Calculated properties

compound, case, theory, remark, density of states within about 0.2 eV of the Fermi level [states/eV per atom]
AuIn8Bi2, "film with its surfaces parallel to the (100) planes, thickness: approx. 8 Å, indexing: ordered cell", PBEsol+D3(BJ), doubtful, 0.612